harmonic transition-state theory on rev-vdW-DF2 run on reaction SiN(C(CH3)(NCH(CH3)2))(CH(CH3)2)* → iPr-amd* + Si* on Co/Si-terminated CoSi(100), iPr-amd: N,N'-diisopropylacetamidinate (remark: this method missed its lab check on barriers; no saddle, as the path falls straight to the products) finished: log10(k1/s⁻¹), forward step, T = 200 °C = 11.2, log10(k1/s⁻¹), forward step, T = 300 °C = 11.3, log10(k1/s⁻¹), forward step, T = 400 °C = 11.4, log10 of the reverse rate coefficient in s⁻¹ per surface site at 300 °C, for unit coverages of the reacting species = 7.0
r²SCAN-D4//ωB97X-D3(BJ) run on the gas-phase dissociative ionization e⁻ + LuH2 → LuH⁺ + H + 2 e⁻ (remark: not checked against measurements) finished: reaction threshold energy from thermochemistry at 0 K = 9.09 eV
harmonic transition-state theory on optB88-vdW//rev-vdW-DF2 run on dissociation of adsorbed SiH3OC(CH3)(CHC(CH3)(O)) into acac* and SiH3* on Ru(0001), acac: acetylacetonate (remark: the same calculation in rev-vdW-DF2 missed its lab check on barriers; it probably has a faster way to split; only an estimate, as no saddle converged; a reactant or product has no intact minimum) finished: log10 of the reverse rate coefficient in s⁻¹ per surface site at 300 °C, for unit coverages of the reacting species = 4.9
HSE06 hybrid DFT run on a Si dangling bond (backed by two O and one Si) near the interface of SiO2 on Si(111), 1.4 Å into the amorphous SiO2 from interface 1 (remark: one site in one model; this method missed its lab check) finished: ε(+1/0) − E_VBM, Si = 0.64 eV, trap level depth Ec − Et for the +1/0 transition, relative to Ec of silicon = 0.49 eV, Fermi level above the amorphous SiO2 VBM at which charge states +1 and 0 have equal formation energy = 4.15 eV, thermodynamic transition level (+1/0), energy below the conduction band minimum of amorphous SiO2 = 3.32 eV
r2SCAN meta-GGA run on Si adatom on TiSi(010) (FeB prototype, Si/Ti termination), ideal truncation of the bulk crystal (remark: not checked against measurements; this ideal face wouldn't be stable in equilibrium) finished: effective formation energy with chemical potentials set by the stoichiometric bulk crystal at 300 °C = -0.39 eV
PBE0-D3(BJ) run on gas-phase reaction Al(NMe2)2(OiPr) → Al(NMe2)(OiPr) + NMe2 (remark: not checked against measurements) finished: bond-breaking enthalpy at 298 K = 358.9 kJ mol⁻¹, reaction entropy change at 298 K, 1 bar = 197 J/(mol K)
r²SCAN on HSE06 geometries run on zinc-blende SiGe in F-43m, C on Si's site next to a vacancy of Si, an ordered alloy, charge +1, spin 1/2, about Cs symmetry, nucleus: Ge with 1 C at 2.08 Å and 3 Si at 2.44 Å, 3.41 Å from the atom with the most spin (remark: sensitive to the k-mesh; the isotropic part lacks core polarization) finished: ⁷³Ge isotropic HF parameter a = -9.33 MHz, anisotropic ⁷³Ge hyperfine coupling constant b (A∥ = a + 2b) = -1.43 MHz
DD-PBE0 on HSE06 geometries run on wurtzite ZnO in P63mc, vacancy of Zn, charge -1, spin 1/2, about Cs symmetry, nucleus: Zn with 4 O at 1.96 to 1.98 Å, 4.82 Å from the atom with the most spin, mean of 2 alike (remark: the isotropic part lacks core polarization) finished: ⁶⁷Zn isotropic hyperfine interaction A_iso = -1.74 MHz, b(⁶⁷Zn) (hyperfine convention A∥ = a + 2b) = 0.32 MHz
DFT (PBEsol) run on baddeleyite-type HfO2, point defect Sc_Hf, net charge -1 e finished: d_Sc–O (2 nearest O) = 2.05 Å, Sc–O stretching force constant for the 2 nearest O neighbors = 4.0 eV/Å², Sc–O distance (3rd nearest O atom) = 2.15 Å, k_stretch(Sc–O) for the 3rd nearest O = 2.1 eV/Å², distance between Sc and its 4th closest O neighbour = 2.17 Å, k_stretch(Sc–O) for the 4th nearest O = 1.7 eV/Å²
LAK with a full core hole on r²SCAN geometries run on InGaZnO4 with an amorphous structure, O atom (neighbours Ga at 1.86 Å (which has 4 O), Zn at 1.98 Å (4 O), Zn at 2.24 Å (4 O), In at 2.25 Å (5 O); 2.43 Å from the defect) at an O vacancy (charge +2; the missing O was bonded to 2 In, 1 Ga and 1 Zn; nearest metals Ga at 2.1 Å, In at 2.4 Å, Zn at 2.6 Å, In at 2.8 Å and Zn at 3.2 Å), broadened by 1 eV, energy scale aligned to the experimental peak of ZnO (remark: not checked against measurements; a learned potential made the glass; includes a lasting rearrangement of the glass) finished: O K-edge XAS peak cross-section (1st of 3 peaks) = 1.08 Mb, σ_peak (O K-edge, 2nd of 3 peaks) = 0.64 Mb, O K-edge XANES peak cross-section (peak 3 of 3) = 0.32 Mb
transition-state theory on ωB97M-V//r²SCAN+rVV10 run on amorphous SiO2 with 4.1 OH/nm², 1,3-diisopropylimidazol-2-ylidene adsorbed, slab cell with a surface area of 1.45 nm² (remark: not checked against measurements; one patch of a glass that a learned potential made; the slab has a lower form) finished: molecular desorption activation energy from the local Arrhenius slope at 250 °C = 1.51 eV, log10(k_des/s⁻¹) for molecular desorption at 150 °C = 0.3, log10(k_des/s⁻¹) for molecular desorption at 250 °C = 3.8, log10(k_des/s⁻¹) for molecular desorption at 350 °C = 6.1, log10(k_des/s⁻¹) for molecular desorption at 450 °C = 7.8
transition-state theory on RPBE//r²SCAN+rVV10 run on Si(100)-(2×1) slab fully Cl-capped at the dimers, one Cl per dimer atom, etch step (*Si)SiCl3 → *SiCl + SiCl2(g) (SiCl2 leaving; once the site has reacted with 2 HCl), A = 1.18 nm² per surface cell (remark: r2SCAN+rVV10 missed its lab check on barriers; includes the strain of a crowded layer) finished: log10 of the rate constant for crossing the barrier (in s⁻¹) at 25 °C = -10.5, log10 of the rate constant for crossing the barrier (in s⁻¹) at 250 °C = -0.4, log10 of the rate constant for crossing the barrier (in s⁻¹) at 600 °C = 5.0
ωB97M-V//ωB97X-D3(BJ) run on gaseous CHCl3, name: trichloromethane finished: vertical IP = 11.40 eV
rev-vdW-DF2 run on β-Si3N4(0001) with 6.0 NH2 and 6.0 NH per nm², band of the antisymmetric N-H stretch of NH2 bonded to Hf and Si (mixed with the N-H stretch of weakly hydrogen-bonded NH bonded to two Si; one mode per cell) at the reacting site after the step N-H* + Hf(NMe2)4 → N-Hf(NMe2)3* + HNMe2, 1.5 nm² cell (remark: such values missed their lab check in r2SCAN+rVV10; the product may have lower forms) finished: wave number (harmonic) = 3419 cm⁻¹
RPBE on rescaled r²SCAN geometries run on AlNi in Pm-3m, #221, freestanding [110]-oriented nanowire, 1.46 nm in diameter,, 58-atom Al29Ni29 repeat unit (remark: this method missed its lab check on elements' work functions) finished: work function Φ = 4.25 eV
ωB97M-V//ωB97X-D3(BJ) run on the gas-phase dissociation ZnHCl⁻ → ZnH + Cl⁻ (remark: not checked against measurements) finished: reaction energy for dissociation at 0 K = 1.31 eV